Calculated properties

We ran PET-MAD-S 1.6+D3(BJ) (machine-learned potential) on Al2B4N5P [R3, No. 146] and found that its VRH shear modulus G is 60.51 GPa, its VRH-averaged elastic modulus E is 152.5 GPa, its elastic stiffness constant C11 is 542.3 GPa, its elastic stiffness constant C12 is 162.0 GPa, its elastic stiffness constant C13 is 15.46 GPa and its elastic stiffness constant C33 is 45.82 GPa.
We ran PBEsol+D3 on a (110) slab of NaAgC2 [P4/mmm, No. 123] (13.1 Å film) (remark: doubtful: it includes the strain energy of another functional's geometry) and found that its specific surface energy is 0.41 J/m2.
When a (100) slab of LaIrGe2Si [I4mm, No. 107] (4.4 Å film) is calculated with r²SCAN+SOC, the specific surface energy is 1.17 J/m2.
When F_O (site 3 of 4) in PdCuP2O7 [C2, No. 5] (1 in 21) is calculated with DFT-HSE06 (remark: not the ground state), the mean density of states in a window of roughly ±0.4 eV centred on EF is 0.068 states/eV per atom, the spin polarization around the Fermi energy is -70.63 %, the M_tot per cell is 2 Bohr magnetons and the largest local magnetic moment (spin contribution) is 0.796 Bohr magnetons.
We ran DFT-r2SCAN on ordered TaW1.5Mo0.5N3 [P3m1, No. 156] and found that its lattice parameter along the a axis is 3.000 Å and its unit-cell edge length c is 18.70 Å.
We ran SevenNet-0 (machine-learned potential) on Ca4Co4B3C [I4mm] and found that its bulk modulus B0 is 53 GPa.
We ran DFT-PBEsol on a (101) slab of CaPd4Sn2 [I4/mcm, No. 140] (5.8 Å film) and found that its WF is 4.17 eV.
When Zn_Be in BeCN2 [I-42d, No. 122] (1 in 12) is calculated with HISS, the calculated largest energy gap near the Fermi level is 6.341 eV and the calculated E_gap (HOMO-LUMO) is 6.341 eV.